Within DFT-HSE06, CsKIn2Pb2 (P4mm) (+2.25% shear strain between [100] and [001]) is found to have a lowest optical phonon at the zone centre (negative if imaginary) of 21.46 cm⁻¹.
Cu2ZnI4 (I-42m) was studied in DFT-PBEsol, where its lowest optical phonon at the zone centre (negative if imaginary) equals 51.13 cm⁻¹, its mean electronic relative permittivity equals 5.828 and its long-wavelength refractive index (mean over directions) equals 2.414.
Within DFT-r2SCAN, Na2LaScSeS3 (Pm) (in the unit cell of Na2YScSeS3) is found to have a lowest optical phonon at the zone centre (negative if imaginary) of 74.10 cm⁻¹, a mean electronic relative permittivity of 5.504 and a long-wavelength refractive index (mean over directions) of 2.346.
Sr4PbO5 (I4) was studied in DFT-HSE06, where its lowest optical phonon at the zone centre (negative if imaginary) equals 58.77 cm⁻¹.
MgLa2TiO6 (R-3) was studied in DFT-PBEsol, where its lowest optical phonon at the zone centre (negative if imaginary) equals -50.49 cm⁻¹.
Within DFT-PBEsol, RbScTe2 (R-3m) is found to have a lowest optical phonon at the zone centre (negative if imaginary) of 67.87 cm⁻¹.
KNa2VO4 (I-42m) was studied in DFT-r2SCAN, where its lowest optical phonon at the zone centre (negative if imaginary) equals 122.4 cm⁻¹.
WOCl4 (I4) (under biaxial strain of +1% in the (001) plane, other dimensions fixed) was studied in rVV10, where its lowest optical phonon at the zone centre (negative if imaginary) equals 77.28 cm⁻¹.
Within DFT-HSE06, Cs2K2Mg4SbAs3 (I4mm) (+1.5% biaxial strain in the (001) plane, other dimensions held) is found to have a lowest optical phonon at the zone centre (negative if imaginary) of 48.52 cm⁻¹.
Within DFT-PBEsol, Ir2PdGa3 (P4/mmm) is found to have a lowest optical phonon at the zone centre (negative if imaginary) of 53.85 cm⁻¹, a resistivity from phonons at 300 K (in the basal plane) of 16.18 μΩ cm, a resistivity from phonons at 300 K (along c) of 12.91 μΩ cm, an electron-phonon coupling constant λ of 0.466 and an electrons' mean free path at 300 K of 10.26 nm.
Within optB88-vdW, CaMgAsBr (P4/nmm) is found to have a lowest optical phonon at the zone centre (negative if imaginary) of 23.51 cm⁻¹.
Within r2SCAN+D3(BJ), HfSe3 (P21/m) ([100]–[010] shear strain: +1.5%) is found to have a lowest optical phonon at the zone centre (negative if imaginary) of 49.40 cm⁻¹.
Within PET-MAD-S 1.6 (machine-learned potential), Fr3CsBr4I4 (Amm2) is found to have a lowest optical phonon at the zone centre (negative if imaginary) of 19.38 cm⁻¹.
TaPtNi2 (I4/mmm) was studied in MACE-MPA-0 (machine-learned potential), where its lowest optical phonon at the zone centre (negative if imaginary) equals 103.3 cm⁻¹.
YInO3 (Pna21) (in the unit cell of BiInO3) was studied in DFT-PBEsol, where its lowest optical phonon at the zone centre (negative if imaginary) equals 87.66 cm⁻¹, its mean electronic relative permittivity equals 4.875 and its long-wavelength refractive index (mean over directions) equals 2.208.
Li2CdI4 (P-42m) was studied in DFT-PBEsol, where its lowest optical phonon at the zone centre (negative if imaginary) equals 37.08 cm⁻¹, its mean electronic relative permittivity equals 3.895, its long-wavelength refractive index (mean over directions) equals 1.974 and its birefringence (extraordinary less ordinary index) equals -0.005.